DFT results

r2SCAN+U run on BaLa₂NiO₅(100) surface (Immm), BaLa₂NiO₅-terminated, with BaLa₂NiO₅ beneath finished: shift of the outer Ba atoms toward the vacuum, relative to the slab midplane = -0.50 angstrom, shift of the outer Ni atoms toward the vacuum, relative to the slab midplane = -0.09 angstrom, shift of the outer La atoms toward the vacuum, relative to the slab midplane = -0.01 angstrom
r2SCAN run on SrPdF₄(100) surface (I4/mcm), terminated by 2 F, with SrPd beneath finished: shift of the outer F atoms toward the vacuum, relative to the slab midplane = -0.07 angstrom
r2SCAN run on Mg5In5Ga2 (C2/m), (311) surface, ending in Mg5In5Ga2 over Mg5In5Ga2 finished: shift of the outer Mg atoms toward the vacuum, relative to the slab midplane = -0.06 angstrom, shift of the outer Ga atoms toward the vacuum, relative to the slab midplane = -0.14 angstrom
r2SCAN run on Zr₅Ge₃(0001) surface (P6₃/mcm), terminated by half a layer of Zr, with Zr₃Ge₃ beneath finished: shift of the outer Zr atoms toward the vacuum, relative to the slab midplane = -0.07 angstrom
r2SCAN+rVV10 run on rock-salt lead monotelluride(100) surface (Fm3̄m), PbTe-terminated, with PbTe beneath finished: shift of the outer Te atoms toward the vacuum, relative to the slab midplane = -0.01 angstrom, shift of the outer Pb atoms toward the vacuum, relative to the slab midplane = -0.20 angstrom
r2SCAN+rVV10 run on caesium tin iodide(110) surface (P4/mbm), terminated by half a layer of Sn₂I₂, with I beneath finished: shift of the outer Sn atoms toward the vacuum, relative to the slab midplane = -0.21 angstrom, shift of the outer I atoms toward the vacuum, relative to the slab midplane = -0.52 angstrom
r2SCAN run on La2Cu2P3 (C2/m), (10-1) surface, ending in CuP over La finished: shift of the outer Cu atoms toward the vacuum, relative to the slab midplane = -0.33 angstrom, shift of the outer P atoms toward the vacuum, relative to the slab midplane = -0.23 angstrom
r2SCAN run on Pd21Ge8 (I41/a), (101) surface, ending in Pd over Pd3Ge finished: shift of the outer Pd atoms toward the vacuum, relative to the slab midplane = -0.35 angstrom
r2SCAN run on copper manganite(110) surface (I4₁/amd), terminated by half a layer of Cu, with 2 O beneath finished: shift of the outer Cu atoms toward the vacuum, relative to the slab midplane = -0.73 angstrom
r2SCAN run on Fe₂CoAl(011) surface (Immm), terminated by half a layer of Al, with Fe beneath finished: shift of the outer Al atoms toward the vacuum, relative to the slab midplane = -0.11 angstrom
r2SCAN run on Ti₃Mn₂Cu(101) surface (P4/mmm), TiMn-terminated, with TiCu beneath finished: shift of the outer Ti atoms toward the vacuum, relative to the slab midplane = -0.26 angstrom, shift of the outer Mn atoms toward the vacuum, relative to the slab midplane = 0.06 angstrom
r2SCAN run on CaY₂O₄(101) surface (Pnma), terminated by O (out of YO), with O, Y (out of YO) and Ca beneath finished: shift of the outer O atoms toward the vacuum, relative to the slab midplane = 0.26 angstrom